Simulation summary

Crystal	Space group	Theory	B0 [GPa]
MnCrSbF₆	C2/c, No. 15	r²SCAN+U	48
BaSrRh2N2	P-4m2	r2SCAN	103
C₁₄H₂₀CuN₄O₁₂Zn	P-1, No. 2	r²SCAN+rVV10	24
YAuGa	P6₃/mmc, No. 194	r2SCAN	96
Mn2Ru(CN)6	P-31m	r2SCAN	70
C₁₈H₁₇NO	P-1, No. 2	r²SCAN+rVV10	13
Ag2AuTe5	C2/m	r²SCAN+rVV10	62
ScMn₅Al₇	Imm2, No. 44	r2SCAN	89
SrLa₃Cu₄O₁₀	Pm, No. 6	r2SCAN	134
Ba2Zn2In	Immm	r2SCAN	27
Fr₂TeBr₄Cl₂	I4/mmm, No. 139	r²SCAN+rVV10	15
GdOBr	P4/nmm, No. 129	r²SCAN+rVV10	40